- [Fe(C6H4O2)(OH)(H2O)3]⁰(aq), octahedral, sextet, ligand bound by 2 phenolic O; ligand, in any protonation state: catecholate: B3LYP-D4/C-PCM with 12 explicit outer waters mean bond length from Fe to the ligand's phenolic O 1.987 Å, average Fe–O distance to the hydroxo ligands 1.979 Å, mean iron–oxygen distance for inner-sphere water ligands 2.153 Å, number of H-bonds donated to outer-shell waters 6, total number of HBs accepted from the outer solvating waters 7
- Fe(C6H4O2)2(H2O)2⁻ (aq), octahedral, sextet, ligand bound by 4 phenolic O; ligand, in any protonation state: catecholate: B3LYP-D4/C-PCM with 12 explicit outer waters mean bond length from Fe to the ligand's phenolic O 2.018 Å, mean iron–oxygen distance for inner-sphere water ligands 2.149 Å, number of H-bonds donated to outer-shell waters 4, total number of HBs accepted from the outer solvating waters 9